When the reactant complex of the gas-phase reaction HfCpCl3 + Si(O)(OSiH3)2 → Hf(OSiCl(OSiH3)2)CpCl2 (singlet; second reactant: a molecular model of a silanone, which is an Si=O; surface modeled: silica) is calculated with ωB97X-D3(BJ), the Hf-Cl bond length (bond that breaks during the reaction) is 2.62 Å, the Mayer bond order (MBO) of the Hf–Cl bond cleaved during the reaction is 0.50, the Hf–O distance (bond formed in the reaction) is 4.50 Å, the MBO of the Hf–O bond that forms in the reaction is 0.00, the Si–Cl distance (bond formed in the reaction) is 2.17 Å and the MBO of the Si–Cl bond that forms in the reaction is 0.78.